Formula  Space group  Method  Remark  Bulk modulus B0 [GPa]
Mn6Zn7  R-3m  MACE-MPA-0 (machine-learned potential)  not the ground state  62